SiH$_3$N(CH$_3$)$_2$ on the Si-terminated TiSi$_2$(111) slab (Strukturbericht C54, initial Br adatom density 8.8 per nm²), surface cell area 1.36 nm² by r²SCAN+rVV10//rev-vdW-DF2 (remark: the same calculation in rev-vdW-DF2 missed its lab check on clean surfaces; the surface itself rearranges; an adsorbed state may be short-lived; it may split as it lands; the layer has a lower arrangement that the search missed; may include a further rebuilding of the surface; the layer is metastable; it binds differently on the clean surface) → ΔΔE_ads vs. clean surface (positive = weaker binding) 0.63 eV
hydroxylated monoclinic-phase HfO$_2$ ($\bar{1}$11), OH site density 2.3 per nm² terminal plus 2.3 per nm² bridging, reaction Ni(CO)4 → Ni(CO)3* + CO (neutral ligand's displacement), 1.31 nm² surface cell by r²SCAN+rVV10 → length of the newly formed Ni-O bond in the product 2.14 Å
SiH$_2$CH$_3$ on Ni/Si-terminated NiSi(111) with 0.6 iPr-dad nm⁻² preadsorbed, 1.54 nm² cell, iPr-dad: 1,4-diisopropyl-1,4-diazabutadiene by RPBE//rev-vdW-DF2 (remark: the same calculation in rev-vdW-DF2 missed its lab check on clean surfaces) → formation energy relative to CH$_4$(g), SiH$_4$(g) and H$_2$(g) -0.08 eV
α-Al$_2$O$_3$ in R$\bar{3}$c, Ca–Zr complex (Ca$_{\mathrm{Al}}$–Zr$_{\mathrm{Al}}$), charge +1, spin 1/2, about C1 symmetry, nucleus: Al with 6 O at 1.79 to 2.19 Å, 2.19 Å from the atom with the most spin by PBEsol on HSE06 geometries → ²⁷Al quadrupolar coupling constant -6.96 MHz, net unpaired spin inside the atomic Voronoi polyhedron -0.002 electrons
the product complex of the gas-phase protolysis Sc(Me-amd)Cp2 + HCl → Sc(Me-amd)CpCl + CpH, singlet; Me-amd: N,N'-dimethylacetamidinate by r²SCAN-D4//ωB97X-D3(BJ) (remark: not checked against measurements) → H − H(separated reactants) at 298 K -56.5 kJ mol⁻¹
Ge/AlN(10$\bar{1}$0) (single adatom, bare surface) by transition-state theory on r²SCAN+rVV10 (remark: this method missed its lab check on barriers; assumes that the spin changes freely along the path) → single-path hopping rate in the most favorable direction at 25 °C 5.8e+09 s⁻¹, single-path hopping rate in the most favorable direction at 100 °C 2e+10 s⁻¹, single-path hopping rate in the most favorable direction at 250 °C 8.1e+10 s⁻¹
Al(CH₃CH(CH₂)CH₃)3(ad) + RuCl₄(ad) → Al(CH₃CH(CH₂)CH₃)3Cl(ad) + RuCl₃(ad) on RuAl(110) (Al/Ru-terminated) by rev-vdW-DF2 (remark: this method puts whole depositions too far uphill) → reaction energy relative to isolated adsorbed species, without coadsorbate interactions 1.21 eV
RhAl in Pm-3m, Sb migration by the vacancy mechanism, starting from Sb on Rh's site and a vacancy of Rh, whose lowest pair has Sb moved to Al's site, rich limits set by the pure elements or spontaneous vacancies, ignoring other compounds by r²SCAN (remark: this method missed its lab check; may not be converged with the cell's size; an upper bound; diffusion in real samples may be far faster) → activation energy of diffusion with equilibrium vacancies, Rh-rich 4.88 eV, activation energy of diffusion with equilibrium vacancies, Al-rich 3.10 eV
amorphous multicomponent oxide with In, Ga and Zn cations in a mole ratio of 1:3:6, Zn atom (with a share of the trapped electrons; neighbours O at 1.90, 2.05 and 2.19 Å; nearest metal Zn at 2.41 Å; 4.21 Å from the defect) at interstitial H (charge -1; as a hydroxyl; nearest metals Zn at 2.6 Å, Zn at 2.6 Å, Zn at 2.6 Å, Ga at 2.6 Å and Zn at 2.8 Å) by LAK ΔSCF on r²SCAN geometries (remark: not checked against measurements; a learned potential made the glass; it may ionize in a larger cell; metals trap two of the electrons, and in HSE06 such forms are almost never as stable as charge +1; includes a lasting rearrangement of the glass; without the cell's charged background, about 0.2 eV higher per unit of positive charge) → XPS chemical shift ΔE$_b$ of the Zn 2p level relative to its mean in the defect-free film -0.34 eV
vapor-phase abstraction reaction of Al(C$_2$H$_5$)$_3$ with chlorine atoms producing Al(CH$_3$CH)(C$_2$H$_5$)$_2$ and HCl by CCSD(T)//ωB97X-D3(BJ) → H(products) − H(reactants) at 298 K -41.5 kJ mol⁻¹
4H-SiC in P63mc, interstitial Pt, 4H polytype, charge +1, spin 1/2, about C1 symmetry, nucleus: C with 4 Si at 1.84 to 2.04 Å and 1 Pt at 2.18 Å, 3.38 Å from the atom with the most spin by PBEsol on HSE06 geometries → A$_{iso}$(¹³C) 1.53 MHz, b(¹³C) (where A∥ = a + 2b) 5.83 MHz, net unpaired spin inside the atomic Voronoi polyhedron 0.057 electrons
In-Ga-O in the amorphous phase (In:Ga at. ratio 1:1), Ga atom (bonded to 4 O at 1.81 to 1.88 Å) (the higher in coupling of 2 such), no defects, quench #7 by HSE06 on r²SCAN geometries (remark: such values missed their lab check; a learned potential made the glass) → C_Q (e²qQ/h) of ⁷¹Ga 19.7 MHz
a-InGaZnO$_4$ (cooling rate 3 K/ps), O atom (neighbours Ga at 1.88 Å (which has 4 O), Zn at 1.93 Å (4 O), Zn at 2.08 Å (4 O), Zn at 2.11 Å (4 O); 2.5 Å from the defect) at an O vacancy (charge +2; the missing O was bonded to 1 In, 1 Ga and 2 Zn; nearest metals Zn at 2.1 Å, In at 2.2 Å, Zn at 2.3 Å, Ga at 2.6 Å and Ga at 3.6 Å), broadening = 1 eV, energy calibrated to expt. ZnO peak by r²SCAN with half a core hole (remark: such values missed their lab check; a learned potential made the glass; includes a lasting rearrangement of the glass) → X-ray absorption onset E$_{onset}$ at the O K edge (0.25 Mb criterion) 532.45 eV, O K-edge XAS intensity-weighted average energy (IWAE, 528–548 eV) 539.18 eV, 1st peak energy in O K-XANES (of 3 peaks) 534.3 eV, O K-edge photoabsorption peak location (no. 2 of 3) 536.9 eV, E$_{peak}$ (O K-edge absorption, peak 3 of 3) 543.8 eV
bixbyite-phase Y$_2$O$_3$(111) after hydroxylation, with 3.1 OH/nm² in bridging positions, O atom (in CHO2; bonded to C, and to Y of the surface) of reacted HCOOH (split into CHO2 (on Y) and H (on O)), surface coverage 0.52 nm⁻² by r²SCAN ΔSCF on r²SCAN+rVV10 geometries (remark: its lab check passed, but had no case like this; other products may be lower) → O 1s binding energy (referenced to the vacuum level of the adsorbate-free surface, calibrated to one measured line) 536.28 eV, O 1s relative binding energy (substrate line set to zero) 3.39 eV, O 1s initial-state shift vs. the substrate line 1.97 eV, O 1s core-level shift from the substrate line (final-state part only) 1.42 eV
V_O near the interface of amorphous SiO$_2$ deposited on monolayer MoS$_2$, 4.5 Å into the amorphous SiO2 from interface 1, total charge 0, reaction: Si-Si + H2 → Si-H + H-Si by RPBE (remark: one path at one site in one model; may include a change elsewhere in the stack; not checked against measurements) → ΔE‡ (forward) 2.81 eV, reverse activation energy 2.81 eV, ΔE$_{rxn}$ -0.01 eV
amorphous In-Ga-Zn oxide (In:Ga:Zn = 10:1:1), O atom (bonded to 3 In; to 4 In without the defect; 3.84 Å from the defect) at an O vacancy (charge +2; the missing O was bonded to 2 In and 1 Ga; nearest metals Ga at 1.3 Å, In at 2.4 Å, In at 2.5 Å, Zn at 2.9 Å and In at 3.3 Å) by HSE06 on r²SCAN geometries (remark: such values missed their lab check; a learned potential made the glass; includes a lasting rearrangement of the glass) → ¹⁷O quadrupolar coupling constant C_Q 3.46 MHz
O$_3$ on bare WC(0001) (W termination), coverage 1.14 per nm², reacted: split into 3 × O (on W), 2 O-O bonds opened by vdW-DF2 (remark: the same calculation in r2SCAN+rVV10 missed its lab check) → energy of reactive adsorption from the gas phase, negative for exothermic adsorption -15.34 eV
zinc-blende GaP in F-43m, N on P's site next to Zn on Ga's site, charge -1, atom: N with 3 Ga at 2.01 Å and 1 Zn at 2.13 Å, part of the defect by r²SCAN → ground-state partial charge on nitrogen from Bader analysis -1.38 e
otherwise clean Ge(001)-(2×1) surface, reaction CH3* → CH2* + H* (decomposition of an adsorbed fragment; the group's H moves to a surface Ge atom that is bonded to its site, and its C atom bonds to a surface Ge atom that is bonded to its site) at neighbouring atoms of two dimers in one row (Ge-CH3 and Ge-H), 2.56 nm² surface cell by r²SCAN+rVV10 (remark: not checked against measurements) → reaction energy ΔE 0.54 eV
interstitial H in amorphous In-W-O with an In/W atomic ratio of 14/1 by HISS (remark: a learned potential made the glass; leaves out levels buried in the valence band) → std. dev. over sites of the occupied H KS level, charge -1 0.20 eV
In$_4$AsP$_3$ in P$\bar{4}$3m, I dopant on a P site (I$_{\mathrm{P}}$), ordered structure, atoms exchanged with the bulk elements by HSE (remark: not checked against measurements) → midgap formation energy 0.52 eV, thermodynamically stable charge state at E$_F$ = E$_{VBM}$ + E$_g$/2 2 e, ΔE$_f$(q = +2) with the Fermi energy at the VBM -0.62 eV
otherwise clean Ge(001)-2x1, the first atom's dimer partner being one Ga atom, reaction Cl* + H* → HCl(g) (recombinative desorption) at neighbouring atoms of two dimers in one row (Ge-Cl and Ge-H), 2.56 nm² surface cell by r²SCAN+rVV10 (remark: the saddle may be that of another motion) → zero-point vibrational energy correction to the barrier height -0.04 eV
amorphous multicomponent oxide with In, Ga and Zn cations in a mole ratio of 1:2:1, O atom (bonded to 1 In and 2 Ga at 1.91 to 2.15 Å), no defects, quench #8 by r²SCAN (remark: such values missed their lab check; a learned potential made the glass) → ¹⁷O quadrupolar coupling constant C_Q 6.77 MHz, quadrupole asymmetry parameter η 0.23
N_O + H near the interface of amorphous HfO$_2$ on amorphous In$_3$GaZn$_2$O$_8$, at a depth of 2.6 Å in amorphous In$_3$GaZn$_2$O$_8$ from interface 1 by HSE (remark: one site in one model; includes a wider rearrangement of the stack; not checked against measurements) → E$_b$(H) at constant q = +2 (vs. free H atom, E$_b$ > 0 means bound) 4.29 eV